First-principles data

## scission of AlCl3F* into AlCl3* and F* on γ-TiAl(110) terminated by Al
harmonic transition-state theory on r2SCAN+rVV10//rev-vdW-DF2 results
remark: the same calculation in rev-vdW-DF2 missed its lab check on barriers; the slab's lower magnetic state isn't used
log10(k_f/s⁻¹) at 200 °C: 9.0
log10(k_f/s⁻¹) at 300 °C: 9.7
log10(k_f/s⁻¹) at 400 °C: 10.2
log10 of the reverse reaction rate per site in s⁻¹ at unit coverages and 300 °C: 10.0

## amorphous In-Zn-O with In:Zn = 5:1, O atom (bonded to 3 In at 2.06 to 2.26 Å), quenched, defect-free, sample ID 1
r²SCAN results
remark: such values missed their lab check; a learned potential made the glass
¹⁷O C_Q: 3.45 MHz
electric field gradient asymmetry parameter: 0.39

## bare Ru(0001), reaction Ru(EtCp)2 → C14H17Ru* + H* (by C-H scission; Ru(EtCp)2 = bis(ethylcyclopentadienyl)ruthenium) at a full inhibitor layer of trichloro(propyl)silane (bound by Si(nPr)Cl3 → SiC3H7Cl* + 2 Cl*; 1.3 per nm²), 1.57 nm² cell, gas at 10 Pa
transition-state theory on rev-vdW-DF2//r2SCAN+rVV10 results
remark: not checked against measurements; from a constrained structure, not a true saddle; the inhibitors move aside, over an unknown barrier; with estimated vibrations
Arrhenius activation energy of the reaction from the adsorbed state at 250 °C: 0.64 eV
log10 of the first-order rate constant for reaction of the adsorbed species, in s⁻¹, at 250 °C: 6.9
base-10 logarithm of the reverse rate coefficient in s⁻¹ at 250 °C: -0.7
log10 of the reaction probability at 250 °C: 0.0

## splitting of Si(CH3)(OH)2–OSiH3 (a cluster mimicking low-k organosilica) at the Si–O bond by HF2⁻ under aqueous conditions, 3 additional explicit water molecules, 1 M etchant, associative mechanism
r2SCAN-D4/SMD//B3LYP-D4 results
remark: this method missed its lab check
ΔG‡(25 °C, largest rise from reactants or any earlier minimum): 48.7 kJ/mol
log10 k (Eyring, per bond, k in s⁻¹, 25 °C, 1 M etchant): 4.3